Calculated properties

1. La<sub>0.5</sub>Bi<sub>0.5</sub>InO<sub>3</sub>/Ba<sub>0.5</sub>Sr<sub>0.5</sub>HfO<sub>3</sub> heterostructure, strained to Ba<sub>0.5</sub>Sr<sub>0.5</sub>HfO<sub>3</sub> (001): a dielectric-dependent hybrid + spin-orbit coupling (remark: this method failed a lab check: barrier for electrons) conduction band offset E<sub>c</sub>(Ba<sub>0.5</sub>Sr<sub>0.5</sub>HfO<sub>3</sub>) − E<sub>c</sub>(La<sub>0.5</sub>Bi<sub>0.5</sub>InO<sub>3</sub>) 0.929 eV
2. Sr0.5Pb0.5HfO3/SrSnO3 on PrScO3(001): a dielectric-dependent hybrid + spin-orbit coupling (remark: this method failed a lab check: barrier for electrons) conduction band offset E<sub>c</sub>(SrSnO<sub>3</sub>) − E<sub>c</sub>(Sr<sub>0.5</sub>Pb<sub>0.5</sub>HfO<sub>3</sub>) -1.270 eV